Task: estimate the DFT (r2SCAN) result for the (110) face of orthorhombic Rh5LaP2 in #71.
Answer: surface energy 1.69 J/m2

Task: estimate the DFT (r2SCAN) result for the (110) surface of NdCu4Ag in F-43m.
Answer: surface energy 1.47 J/m2

Q: What does DFT (r2SCAN) give for the (110) face of orthorhombic Pd5Fe3 in #65?
A: The surface energy is 1.83 J/m2.

Q: What does DFT (r2SCAN) give for the (101) face of tetragonal Ir8Co in #139?
A: The surface energy is 2.98 J/m2.

Task: estimate the DFT (r2SCAN) result for the (211) face of tetragonal CuPt2Zr in #123.
Answer: surface energy 1.53 J/m2

Q: What does r2SCAN+rVV10 give for the (010) face of orthorhombic KGe2N3 in #36?
A: The surface energy is 1.34 J/m2.

Task: estimate the DFT (PBEsol) result for the (110) surface of CePt2Be2N in I4/mmm.
Answer: surface energy 1.70 J/m2

Q: What does DFT (r2SCAN) give for the (10-11) face of hexagonal AlSc4N3 in #194?
A: The surface energy is 1.63 J/m2.

Q: What does DFT (r2SCAN) give for the (010) surface of Ga7Al24SbN32 in Cm?
A: The surface energy is 2.27 J/m2.

Task: estimate the DFT (PBEsol) result for the (100) face of cubic ScB12 in #225.
Answer: surface energy 2.70 J/m2

Q: What does DFT (r2SCAN) give for the (110) face of triclinic ZrCaGeO5 in #2?
A: The surface energy is 0.87 J/m2.

Task: estimate the DFT (r2SCAN) result for the (01-12) face of rhombohedral Zn2Au8Sb in #167 (remark: perhaps lowered by a distortion).
Answer: surface energy 0.67 J/m2